Computed values

- Ge2VO6 in P42/mnm: r2SCAN+U computed lowest direct bandgap 1.80 eV